r2SCAN+rVV10 run on InZr₄C₂Se (space group No. 187) finished: density of states within about 0.2 eV of the Fermi level = 0.198 states/eV per atom
DFT-HSE06 run on In₄NAs₃ (space group No. 25) finished: density of states within about 0.2 eV of the Fermi level = 0.019 states/eV per atom
DFT-r2SCAN run on CaPtP (space group I41md) finished: density of states within about 0.2 eV of the Fermi level = 0.317 states/eV per atom, Drude plasma energy (mean over directions) = 4.108 eV, Drude plasma energy (in the basal plane) = 4.279 eV, Drude plasma energy (along c) = 3.743 eV, resistivity times mean free path, ρλ (mean over directions) = 19.04 10⁻¹⁶ Ω m², resistivity times mean free path, ρλ (in the basal plane) = 16.79 10⁻¹⁶ Ω m²
HISS run on Ru₂SrGeAs (space group No. 107) finished: density of states within about 0.2 eV of the Fermi level = 0.334 states/eV per atom, shear modulus (Hill average) = 72.79 GPa, Young's modulus (Hill average) = 172.3 GPa, elastic constant C11 = 251.2 GPa, elastic constant C12 = 57.57 GPa, elastic constant C13 = 41.39 GPa
DFT-HSE06 run on A15 AuTi₃ finished: density of states within about 0.2 eV of the Fermi level = 0.619 states/eV per atom
SCAN+rVV10 run on InAuPt₂ (space group No. 123) finished: density of states within about 0.2 eV of the Fermi level = 0.146 states/eV per atom
r2SCAN+SOC run on SnPd₂Au₂Sb (space group No. 160) finished: density of states within about 0.2 eV of the Fermi level = 0.382 states/eV per atom
DFT-HSE06 run on Y₃C (space group No. 166) finished: density of states within about 0.2 eV of the Fermi level = 0.842 states/eV per atom, mean Fermi velocity = 2.197 10⁵ m/s
DFT-r2SCAN run on Ru₃Ti (space group No. 221) finished: density of states within about 0.2 eV of the Fermi level = 1.091 states/eV per atom, mean Fermi velocity = 4.605 10⁵ m/s, shear modulus (Hill average) = 110.6 GPa, Young's modulus (Hill average) = 291.8 GPa, elastic constant C11 = 367.5 GPa, elastic constant C12 = 219.9 GPa
optPBE-vdW run on MgY2Rh2 (space group Immm), at 6 GPa finished: density of states within about 0.2 eV of the Fermi level = 0.525 states/eV per atom
DFT-PBEsol run on Ga₂Al₂As₃Bi (space group No. 160) finished: density of states within about 0.2 eV of the Fermi level = 0.076 states/eV per atom, shear modulus (Hill average) = 31.20 GPa, Young's modulus (Hill average) = 79.87 GPa, elastic constant C11 = 106.4 GPa, elastic constant C12 = 41.73 GPa, elastic constant C13 = 32.56 GPa
SOGGA run on InP (space group I4/m) finished: density of states within about 0.2 eV of the Fermi level = 0.383 states/eV per atom
DFT-r2SCAN run on CuNbBaAs₂ (space group No. 119) finished: density of states within about 0.2 eV of the Fermi level = 0.663 states/eV per atom, Drude plasma energy (mean over directions) = 2.800 eV, Drude plasma energy (in the basal plane) = 3.229 eV, Drude plasma energy (along c) = 1.631 eV, resistivity times mean free path, ρλ (mean over directions) = 20.58 10⁻¹⁶ Ω m², resistivity times mean free path, ρλ (in the basal plane) = 15.82 10⁻¹⁶ Ω m²
DFT-r2SCAN run on tungsten(IV) oxide (WO₂) (space group No. 225), pressure: 15 GPa finished: density of states within about 0.2 eV of the Fermi level = 1.430 states/eV per atom, mean Fermi velocity = 2.059 10⁵ m/s
DFT-PBEsol run on Zn₂Pt₄Y₃Ca (space group No. 5), at the lattice parameters of CaY₃Pt₄Cd₂ finished: density of states within about 0.2 eV of the Fermi level = 0.526 states/eV per atom
DFT (LDA) run on SrCu2P4 (space group I4/mmm) finished: density of states within about 0.2 eV of the Fermi level = 0.313 states/eV per atom
DFT-PBEsol run on WNbMoAl (space group P4mm), on the lattice of TiNbMoAl finished: density of states within about 0.2 eV of the Fermi level = 0.947 states/eV per atom, mean Fermi velocity = 2.861 10⁵ m/s, Drude plasma energy (mean over directions) = 4.125 eV, Drude plasma energy (in the basal plane) = 4.208 eV, resistivity times mean free path, ρλ (mean over directions) = 10.45 10⁻¹⁶ Ω m², resistivity times mean free path, ρλ (in the basal plane) = 10.25 10⁻¹⁶ Ω m²
HSE03 run on CrZr₂N (space group No. 166) finished: density of states within about 0.2 eV of the Fermi level = 0.451 states/eV per atom, spin polarisation near the Fermi level = 12.94 %, largest spin moment on one atom = 4.243 μB
DFT-r2SCAN run on Heusler Co₂FeGe (space group No. 225), +2.4% strain along [110], no Poisson relaxation finished: density of states within about 0.2 eV of the Fermi level = 0.155 states/eV per atom, mean Fermi velocity = 9.774 10⁵ m/s, spin polarisation near the Fermi level = 99.13 %, largest spin moment on one atom = 3.153 μB, energy relative to the unstrained cell = 7.158 meV/atom, uniaxial stress, positive in tension = 8.047 GPa
N12-SX run on MgZnAg2 (space group Fm-3m) finished: density of states within about 0.2 eV of the Fermi level = 0.229 states/eV per atom, mean Fermi velocity = 15.25 10⁵ m/s
WC run on InHf₃B (space group No. 221) finished: density of states within about 0.2 eV of the Fermi level = 0.501 states/eV per atom
r2SCAN+rVV10 run on ZrPt2S2Te4 (space group P3m1), at 1.5 GPa finished: density of states within about 0.2 eV of the Fermi level = 0.382 states/eV per atom
DFT-r2SCAN run on ZrTi2Al4 (space group I4/mmm) finished: density of states within about 0.2 eV of the Fermi level = 0.685 states/eV per atom
HISS run on In₄NPAs₂ (space group No. 160), ε_[11̄00] = +2%, uniaxial finished: density of states within about 0.2 eV of the Fermi level = 0.028 states/eV per atom, energy relative to the unstrained cell = 2.188 meV/atom, uniaxial stress, positive in tension = 1.466 GPa
DFT-PBEsol run on ZrHfFe₂Mn₂Si₄ (space group No. 21), strained +5.4% in shear between [010] and [001] finished: density of states within about 0.2 eV of the Fermi level = 0.604 states/eV per atom, spin polarisation near the Fermi level = -30.03 %, largest spin moment on one atom = 1.895 μB, energy relative to the unstrained cell = 12.11 meV/atom, shear stress = 5.368 GPa
DFT-PBEsol run on AlAgKF₆ (space group No. 5) finished: density of states within about 0.2 eV of the Fermi level = 0.704 states/eV per atom, shear modulus (Hill average) = 13.15 GPa, Young's modulus (Hill average) = 34.64 GPa, Poisson's ratio (Hill average) = 0.317, longitudinal speed of sound in a polycrystal = 3.829 km/s, transverse speed of sound in a polycrystal = 1.982 km/s
LAK run on B2 ruthenium monoaluminide finished: density of states within about 0.2 eV of the Fermi level = 0.790 states/eV per atom, mean Fermi velocity = 5.646 10⁵ m/s
DFT-r2SCAN run on Ni3Ge (space group P63/mmc), +2.4% uniaxial strain along [1-100], other dimensions held finished: density of states within about 0.2 eV of the Fermi level = 0.666 states/eV per atom, energy relative to the unstrained cell = 6.178 meV/atom, uniaxial stress, positive in tension = 7.249 GPa
DFT (LDA) run on CaCuAl (space group P-62m) finished: density of states within about 0.2 eV of the Fermi level = 0.574 states/eV per atom
HSEsol run on TiV2CN2 (space group Cm) finished: density of states within about 0.2 eV of the Fermi level = 0.244 states/eV per atom
HISS run on TaNi6Zn (space group P-6m2) finished: density of states within about 0.2 eV of the Fermi level = 0.214 states/eV per atom
HISS run on Nb₃Se₂Te₄ (space group No. 156) finished: density of states within about 0.2 eV of the Fermi level = 0.807 states/eV per atom